First-principles data

At the transition-state theory on r2SCAN+rVV10 level, the reaction Si-O + CH3OH → Si-OCH3 + H-O of one molecule with one Si-O bond in amorphous silicon oxycarbide with 9% C and no H (modelled as Si42C10O64) (at one 1.63 Å bond picked as typical, with the attacked Si bonded to 4 O, and the leaving O to 2 Si at an angle of 134° to the bond) (remark: not checked against measurements; the glass is a bond-switching model; no tunnelling or back reaction) shows a log₁₀(k0/s⁻¹) at 25 °C, with the zero-point term absorbed into the prefactor k0 of 12.9, a log₁₀ k (k in s⁻¹, from the reactant complex, 400 °C) of -3.0, a log10(r/s⁻¹) for the per-bond rate r at 400 °C and an equilibrium gas pressure of 1 bar of -6.5, a log₁₀(k0/s⁻¹) at 400 °C, with the zero-point term absorbed into the prefactor k0 of 12.1, a log₁₀ k (k in s⁻¹, from the reactant complex, 900 °C) of 3.2 and a log10(r/s⁻¹) for the per-bond rate r at 900 °C and an equilibrium gas pressure of 1 bar of -2.0.